Simulation summary

Crystal & Symmetry & Case & Theory & Remark & Substitutional energy [eV] \\
\hline
BiSbSeTe2 & R3m, no. 160 & substitutional germanium impurity at the antimony site, 1 in 7 & PBE+D3(BJ) & - & 0.41 \\
Cu & Fm-3m & Si substituting for Cu, 1 in 27 & DFT-PBEsol & doubtful & -0.44 \\